HSE06 on r2SCAN geometries gives an O atom (bonded to 2 Ga and 1 Zn; 3.58 Å from the defect) at interstitial H (charge -1; as H on metal; nearest metals Zn at 1.7 Å, Zn at 1.8 Å, Zn at 2.9 Å, In at 3.0 Å and Ga at 3.6 Å) in InGaZnO₄ (amorphous, low density, 5.24 g/cm³) (remark: such values missed their lab check; a learned potential made the glass; usually not the lowest form at this charge; includes a lasting rearrangement of the glass) a quadrupole coupling C_Q of ¹⁷O of 4.48 MHz.